{"formula": "Cs₁₀CrAs₁₄O₄I₂", "sg": "No. 1", "case": "(1 0 2) surface, non-spin-polarized", "xc": "r2SCAN+rVV10", "surface formation energy [J/m²]": 0.2}
{"formula": "Bi₂Mg₉Te₆", "sg": "No. 5", "case": "(1 1 -1) surface", "xc": "r2SCAN+rVV10", "surface formation energy [J/m²]": 0.4}